Simulation summary

With r²SCAN, we obtain for the MnAl3 (001) surface in Cmcm, #63 (remark: on (001), C next to Al, H to Al and Mn) a barrier to splitting gaseous CH4 in r2SCAN of 1.535 eV and a transition-state energy for splitting CH4 in r2SCAN of 1.54 eV.
Calculations on Lu2CdO4 in Fd-3m with r²SCAN yield a formation energy of -3.1 eV per atom.